PBEsol gives Si: silicon with 2 C and 2 O added, structure 09bd6a a relative energy (starting structure = 0) of 1.56 eV.